DFT results

Q: What does r2SCAN give for Pr₃ZnBi₅ [P6₃/mcm]?
A: The volume per atom is 29.8 Å3/atom.

Task: estimate the HSEsol result for Cu₂CdHfTe₄ [P-42m].
Answer: volume per atom 29.3 Å3/atom

Task: estimate the r2SCAN+rVV10 result for calcium diantimonide (CaSb₂) [P2₁/m].
Answer: volume per atom 28.7 Å3/atom

Q: What does r2SCAN give for YCuO₃ [R-3c]?
A: The volume per atom is 10.6 Å3/atom.